Simulation summary

Crystal & Case & Functional & Remark & Core-level Ga 2p binding-energy shift (relative to its element's mean in the defect-free film) [eV] \\
\hline
reduced-density amorphous InGaZnO$_4$ (ρ = 4.75 g cm⁻³) & Ga atom (neighbours O at 1.77, 1.82, 1.85 and 1.88 Å; nearest metal In at 3.03 Å), defect-free, quenched sample 7 & r²SCAN ΔSCF & not checked against measurements; a learned potential made the glass & -0.65 \\